mercury(I) monofluorophosphate in Ibam, no. 72; r²SCAN; n(Hg 5d) per atom summed over filled states 9.9; occupied Hg 5d band center relative to the valence band maximum -5.14 eV; n(P 3p) per atom summed over filled states 1.0; occupied P 3p band center relative to the valence band maximum -5.72 eV; n(O 2p) per atom summed over filled states 5.1; occupied O 2p band center relative to the valence band maximum -3.41 eV